DFT results

Zn2Mn3O5 [I4/mmm] by MACE-MPA-0 (machine-learned potential) => elastic stiffness constant C44 68.60 GPa
TiP-type zirconium monoarsenide by PET-OMat-S (machine-learned potential) => elastic stiffness constant C44 105.3 GPa, polycrystalline Poisson's ratio ν (Hill average) 0.269, longitudinal acoustic velocity (polycrystalline average) 5.444 km/s, polycrystalline shear wave velocity 3.060 km/s, elastic-constant Debye temperature TD 369.6 K
fluorite-type PtGa2 [Fm-3m] by DFT (PBEsol) => elastic stiffness constant C44 29.63 GPa, polycrystalline Poisson's ratio ν (Hill average) 0.416, longitudinal acoustic velocity (polycrystalline average) 3.930 km/s, polycrystalline shear wave velocity 1.490 km/s, elastic-constant Debye temperature TD 194.3 K
Ge3Hf2SnO9 [P3m1] by MACE-MPA-0 (machine-learned potential) => elastic stiffness constant C44 32.80 GPa, polycrystalline Poisson's ratio ν (Hill average) 0.324, longitudinal acoustic velocity (polycrystalline average) 5.073 km/s, polycrystalline shear wave velocity 2.591 km/s, elastic-constant Debye temperature TD 355.1 K
Li2BiNbO6 [R3] by CHGNet 0.3.0 (machine-learned potential) => elastic stiffness constant C44 63.34 GPa, polycrystalline Poisson's ratio ν (Hill average) 0.264, longitudinal acoustic velocity (polycrystalline average) 5.322 km/s, polycrystalline shear wave velocity 3.014 km/s, elastic-constant Debye temperature TD 440.1 K
Al4Ni2IrRu [R-3m] by SevenNet-0 (machine-learned potential) => elastic stiffness constant C44 35.08 GPa, polycrystalline Poisson's ratio ν (Hill average) 0.406, longitudinal acoustic velocity (polycrystalline average) 5.585 km/s, polycrystalline shear wave velocity 2.218 km/s, elastic-constant Debye temperature TD 318.7 K
ordered Sn0.5Ge0.25Si0.25 [P3m1] by RPBE (remark: doubtful) => elastic stiffness constant C44 24.91 GPa, polycrystalline Poisson's ratio ν (Hill average) 0.225, Vickers hardness (empirical model) 4.726 GPa, longitudinal acoustic velocity (polycrystalline average) 4.331 km/s, polycrystalline shear wave velocity 2.580 km/s, elastic-constant Debye temperature TD 274.1 K
face-centered cubic gold by DFT (PBEsol) => elastic stiffness constant C44 34.90 GPa, polycrystalline Poisson's ratio ν (Hill average) 0.435, longitudinal acoustic velocity (polycrystalline average) 3.274 km/s, polycrystalline shear wave velocity 1.108 km/s, elastic-constant Debye temperature TD 145.9 K [lab value: C44 = 42 GPa (cubic, single crystal, 296.5 K), Poisson's ratio = 0.44 (fcc), longitudinal speed of sound = 3.24 km/s (approximate), transverse speed of sound = 1.2 km/s (approximate), Debye temperature = 165 K (fcc, 0 K, calorimetric)]